Calculated properties

r2SCAN run on hexagonal lanthanum sesquioxide [P-3m1], +1.2% shear deformation between [0001] and [11-20] finished: ⟨d_NN⟩ = 2.431 Å, minimum first-shell distance around La = 2.363 Å, longest La–neighbour distance in the first coordination sphere = 2.744 Å
LDA run on LaAg2Al2 [I4/mmm], P = 6 GPa finished: atomic volume = 19.2 Å³/atom
PBEsol run on ordered Cu2ZrSe1.5S1.5 [Cm], (001) in-plane biaxial strain of -4.5% finished: strain-induced change in total energy = 28.11 meV per atom, direction-averaged in-plane stress σ_ip (positive for tension) = -5.528 GPa
SevenNet-0 (machine-learned potential) run on RuIrCuAl3 [P2/m] finished: G_VRH = 47.15 GPa, modulus of elasticity (Hill average) = 126.3 GPa, Poisson's ratio from the Hill-averaged bulk and shear moduli = 0.339, longitudinal sound velocity v_l (polycrystalline) = 5.128 km/s, polycrystalline transverse sound velocity = 2.531 km/s, θ_D^el = 332.5 K
HSE06 run on Al2ZnGeN4 [I-4] finished: frequency of the lowest Γ-point optical mode (negative values denote imaginary frequencies) = 205.4 cm⁻¹
rVV10 run on ZrMoSeTe3 [P3m1] finished: frequency of the lowest Γ-point optical mode (negative values denote imaginary frequencies) = 19.30 cm⁻¹
HSE06 run on Eu3InO [Pm-3m] finished: calculated E_g = 0.00 eV
evGW0@r2SCAN run on ordered Sn0.5Ge0.25Si0.25 [R3m], (0001) in-plane biaxial strain of -1.5% finished: calculated E_g = 0.66 eV